We ran r²SCAN+rVV10 on Ba2Au2AsP in P-6m2 and found that its mean Bader charge (Ba) is 1.37 e, its mean Bader charge (Au) is -0.59 e, its mean Bader charge (As) is -0.71 e and its mean Bader charge (P) is -0.85 e. When ScAu<sub>3</sub>Al<sub>2</sub> in P6<sub>3</sub>/mmc is calculated with r²SCAN, the width of hyperbolic range is 0.12 eV and the mean interband ε2 from 800 to 2500 nm is 42. When FeRh<sub>2</sub>Ir in I4/mmm is calculated with r²SCAN, the mean Bader basin volume (Fe) is 9.6 Å³, the mean Bader basin volume (Rh) is 14.1 Å³ and the mean Bader basin volume (Ir) is 16.3 Å³. When Cs<sub>2</sub>SrThSe<sub>4</sub> in P2/m is calculated with r²SCAN+rVV10, the bulk modulus is 34 GPa. When LaAgGa<sub>5</sub> in P4/mmm is calculated with r²SCAN, the permittivity at 633 nm (ε1) is -17 and the permittivity at 633 nm (ε2) is 27. When Cr<sub>2</sub>RhTe<sub>4</sub> in Fdd2 is calculated with r²SCAN, the electrons per atom (filled shells, Cr 3d) is 4.9, the band centre from the Fermi level (filled shells, Cr 3d) is -2.37 eV, the electrons per atom (filled shells, Rh 4d) is 8.4, the band centre from the Fermi level (filled shells, Rh 4d) is -2.91 eV, the electrons per atom (filled shells, Te 5s) is 1.8 and the band centre from the Fermi level (filled shells, Te 5s) is -11.87 eV. When Mg<sub>6</sub>RhPd<sub>5</sub> in Cmmm is calculated with r²SCAN, the width of hyperbolic range is 0.00 eV and the mean interband ε2 from 800 to 2500 nm is 27. When VRuP2 in Pmc21 is calculated with r²SCAN, the magnetic moment is 0.00 μB/atom. We ran r²SCAN on Ag(O<sub>2</sub>)F in C222<sub>1</sub> and found that its gap slope with pressure is 30.3 meV/GPa, its calculated gap slope with log volume is -0.68 eV, its log moment slope with log volume is 1.08 and its hydrostatic bulk modulus is 22.6 GPa. We ran HSE06 on Ba2GeS4 in Pnma and found that its calculated band gap is 3.36 eV. When Gd<sub>3</sub>Al<sub>2</sub> in P4<sub>2</sub>/mnm is calculated with r²SCAN, the field gradient Vzz (Al) is 0.55 ×10²¹ V/m², the field gradient's asymmetry (Al) is 0.54, the quadrupole coupling size (Al) is 1.96 MHz and the highest NQR line (Al) is 0.559 MHz. We ran r²SCAN on ZrTiCo<sub>2</sub>Ir<sub>2</sub>Zn<sub>2</sub> in P-4m2 and found that its mean Bader basin volume (Zr) is 12.1 Å³, its mean Bader basin volume (Ti) is 9.0 Å³, its mean Bader basin volume (Co) is 13.2 Å³, its mean Bader basin volume (Ir) is 21.3 Å³ and its mean Bader basin volume (Zn) is 11.5 Å³. We ran r²SCAN+rVV10 shifted to the HSE06 gap on Na3La2YSe6 in C2/m and found that its refractive index at 589 nm (at 36° from c) is 2.41, its refractive index at 589 nm (along b) is 2.57 and its refractive index at 589 nm (at 48° from a) is 2.58. We ran HSE06 on rhombohedral AmIrH6 in R-3m and found that its calculated band gap is 0.77 eV. When AcIrF<sub>7</sub> in P2<sub>1</sub> is calculated with r²SCAN, the nearest neighbours (Ir–F) is 1.91 Å and the nearest neighbours (Ac–F) is 2.41 Å. When YO<sub>2</sub> in P-1 is calculated with r²SCAN, the elastic constant (C44) is 75.5 GPa, the elastic constant (C55) is 69.5 GPa, the elastic constant (C66) is 35.1 GPa, the elastic constant (C14) is -5.8 GPa, the elastic constant (C15) is 4.9 GPa and the elastic constant (C16) is 15.1 GPa. We ran r²SCAN shifted to the HSE06 gap on CaRuBO<sub>5</sub> in C2/c and found that its refractive index at long wavelengths is 2.70, its electronic permittivity is 7.29, its refractive index at 589 nm is 3.46, its birefringence at long wavelengths is 0.376, its birefringence at 589 nm is 0.882 and its onset of direct absorption at 1 per μm is 2.20 eV. We ran r²SCAN on CdBeS<sub>2</sub> in P-4m2 and found that its electron mass (in the ab plane) is 0.26 m_e and its electron mass (along c) is 0.28 m_e. When C2H2O4·2H2O in P21/c is calculated with r²SCAN+SOC, the valence spin splitting is 0.00 meV, the valence spin splitting coefficient α is 0.00 eV Å, the conduction spin splitting is 0.00 meV and the conduction spin splitting coefficient α is 0.00 eV Å. We ran r²SCAN on Ca<sub>4</sub>Ni in Pm-3m and found that its reflectance (450 nm) is 63 %, its reflectance (550 nm) is 67 %, its reflectance (633 nm) is 64 % and its reflectance (650 nm) is 66 %. We ran r²SCAN on La4Pt3Si in Pmm2 and found that its mean Bader charge (La) is 1.47 e, its mean Bader charge (Pt) is -1.57 e and its mean Bader charge (Si) is -1.18 e. We ran r²SCAN on Pd<sub>5</sub>Au<sub>6</sub>Zn in Cmmm and found that its nearest neighbours (Pd–Au) is 2.78 Å, its nearest neighbours (Pd–Zn) is 2.78 Å and its nearest neighbours (Au–Zn) is 2.81 Å. We ran r²SCAN+U on W<sub>2</sub>O<sub>5</sub> in P2/m and found that its elastic constant (C46) is -1.0 GPa. When K<sub>2</sub>PuHfS<sub>4</sub> in P2/m is calculated with r²SCAN, the mean Bader basin volume (K) is 20.7 Å³, the mean Bader basin volume (Pu) is 21.0 Å³, the mean Bader basin volume (Hf) is 13.4 Å³ and the mean Bader basin volume (S) is 30.3 Å³.